Simulation summary

Calculations on hafnium on the titanium site (7-fold site) in Ti5Se4 in I4/m, No. 87 (substituted fraction x = 1/15) with HSE06 yield a density of states within about 0.4 eV of the Fermi energy of 0.534 states/eV per atom. With r2SCAN, we obtain for a (101)-oriented U2BiN2 surface in I4/mmm, No. 139 (11.0 Å thick layer) a surface energy of 1.06 J/m^2. With WC, we obtain for LaY2Fe9 in R-3m a density of states within about 0.4 eV of the Fermi energy of 1.039 states/eV per atom, a spin polarization near EF of -24.54 % and a maximum site-projected spin moment of 2.249 μB. Calculations on the (100) surface of BaIrPdIn2 in P4/nmm (4.7 Å film) with PBEsol (remark: doubtful) yield a density of states within about 0.2 eV of the Fermi energy of 0.617 states/eV per atom.